Computed values

GGA-PBE predicts that As substituting for Se in a sheet of GeSe (under -1% of biaxial strain in its plane, 1 in 16) has a total spin moment m_s of the cell of 1 μ_B and a maximum spin magnetic moment on a single atom of 0.182 μ_B.

PBE+D3(BJ) predicts that a neutral V_Zn center (site 1 of 4) in triclinic MgZn2O3 in P1, No. 1 (24-atom cell) has a total spin moment m_s of the cell of 2 μ_B and a maximum spin magnetic moment on a single atom of 0.443 μ_B.

GGA-PBEsol gives a neutral V_Ga center (site 2 of 3) in orthorhombic Ga5Al2Sb7 in Imm2, No. 44 (28-atom cell) (remark: doubtful) a total spin moment m_s of the cell of 0.220 μ_B and a maximum spin magnetic moment on a single atom of 0.034 μ_B.

GGA-PBEsol predicts that a Bi_Zn center (next to 3 S and 1 Se) in rhombohedral Zn2SSe in R3m, No. 160 (1 in 14) has a total spin moment m_s of the cell of 0.999 μ_B and a maximum spin magnetic moment on a single atom of 0.313 μ_B.

GGA-PBE predicts that a Fe_Ga center in wurtzite gallium arsenide in P63mc, No. 186 (25% Fe) (remark: doubtful: the moment doesn't fit the electron count, so bands are partly filled on this k-mesh) has a total spin moment m_s of the cell of 3.469 μ_B and a maximum spin magnetic moment on a single atom of 2.926 μ_B.

GGA-PBE predicts that a neutral Li_i center in trigonal SnSi5C6 in P3m1, No. 156 (48-atom cell) (remark: doubtful) has a total spin moment m_s of the cell of 0.091 μ_B and a maximum spin magnetic moment on a single atom of 0.002 μ_B.

PBE+D3 predicts that a neutral F vacancy (site 1 of 3) in Mg3ZnF8 in Immm (36-atom cell) (remark: doubtful) has a total spin moment m_s of the cell of 0.000 μ_B and a maximum spin magnetic moment on a single atom of 0.000 μ_B.

GGA-PBE gives a neutral V_H center (next to 1 F) in hexagonal H4PF in P63mc, No. 186 (36-atom cell) a total spin moment m_s of the cell of 1 μ_B and a maximum spin magnetic moment on a single atom of 0.350 μ_B.

RPBE gives a Ga_Mg center (site 1 of 2) in orthorhombic CaMg3H8 in Immm, No. 71 (1 in 6) (remark: doubtful) a total spin moment m_s of the cell of 0.481 μ_B and a maximum spin magnetic moment on a single atom of 0.114 μ_B.

rev-vdW-DF2 predicts that a P_Se center in trigonal ZrTiS3Se in P3m1, No. 156 (1 in 4) (remark: doubtful) has a total spin moment m_s of the cell of 0.268 μ_B and a maximum spin magnetic moment on a single atom of 0.028 μ_B.

GGA-PBEsol predicts that a Cr_Mn center in tetragonal NaMnSb in P4/nmm, No. 129 (1 in 8) (remark: doubtful: the moment doesn't fit the electron count, so bands are partly filled on this k-mesh) has a total spin moment m_s of the cell of 0.750 μ_B and a maximum spin magnetic moment on a single atom of 3.566 μ_B.

GGA-PBE gives a neutral Sn vacancy in SnSiO4 in Cmmm (24-atom cell) a total spin moment m_s of the cell of 0.000 μ_B and a maximum spin magnetic moment on a single atom of 0.000 μ_B.

GGA-PBE gives a Sb_Ti center in K2PtCl6-type rubidium hexachlorotitanate (1 in 4) a total spin moment m_s of the cell of 0.999 μ_B and a maximum spin magnetic moment on a single atom of 0.203 μ_B.

GGA-PBEsol predicts that a neutral V_H center in gamma-magnesium hydride in Pbcn, No. 60 (24-atom cell) (remark: doubtful) has a total spin moment m_s of the cell of 0.000 μ_B and a maximum spin magnetic moment on a single atom of 0.000 μ_B.

LAK predicts that Ge substituting for Ga in ScGaN2 in R-3m (1 in 7) (remark: doubtful) has a total spin moment m_s of the cell of 0.340 μ_B and a maximum spin magnetic moment on a single atom of 0.037 μ_B.

HSEsol predicts that a neutral Vac_Te center (next to 2 Ga and 1 V) in monoclinic GaVTe4 in P2/m, No. 10 (24-atom cell) has a total spin moment m_s of the cell of 0.159 μ_B and a maximum spin magnetic moment on a single atom of 1.891 μ_B.

PBE+D3(BJ) gives a neutral V_S center (site 2 of 3) in trigonal HfZrS3Se in P3m1, No. 156 (24-atom cell) (remark: doubtful: the moment doesn't fit the electron count, so bands are partly filled on this k-mesh) a total spin moment m_s of the cell of 1.11 μ_B and a maximum spin magnetic moment on a single atom of 0.152 μ_B.

LDA predicts that a C_N center (site 2 of 4) in monoclinic Sc2AlN3 in P2/m, No. 10 (16.7% C) (remark: doubtful) has a total spin moment m_s of the cell of 0.000 μ_B and a maximum spin magnetic moment on a single atom of 0.000 μ_B.

r2SCAN+rVV10 predicts that a neutral Mn_i center in rhombohedral manganese selenide in R-3m, No. 166 (28-atom cell) has a total spin moment m_s of the cell of 3 μ_B and a maximum spin magnetic moment on a single atom of 4.335 μ_B.

LAK gives a Br_Se center in rhombohedral Ca2SeTe in R3m, No. 160 (25% Br) (remark: doubtful) a total spin moment m_s of the cell of 0.440 μ_B and a maximum spin magnetic moment on a single atom of 0.015 μ_B.

GGA-PBE predicts that a neutral Ga-on-As antisite (next to 1 Ga and 3 In) in In4Ga3As7 in P1 (28-atom cell) has a total spin moment m_s of the cell of 0.005 μ_B and a maximum spin magnetic moment on a single atom of 0.001 μ_B.

PBEsol0 predicts that a Se_As center (site 3 of 5) in monoclinic Al8P3As5 in Cm, No. 8 (1 in 10) (remark: doubtful) has a total spin moment m_s of the cell of 0.000 μ_B and a maximum spin magnetic moment on a single atom of 0.000 μ_B.

GGA-PBE gives a Cd_Cu center in orthorhombic LiCuBr2 in Pmn21, No. 31 (25% Cd) (remark: doubtful) a total spin moment m_s of the cell of 0.450 μ_B and a maximum spin magnetic moment on a single atom of 0.096 μ_B.

GGA-PBEsol predicts that a Sb_Si center in monoclinic SiGe2N4 in P21/m, No. 11 (1 in 4) (remark: doubtful) has a total spin moment m_s of the cell of 0.495 μ_B and a maximum spin magnetic moment on a single atom of 0.091 μ_B.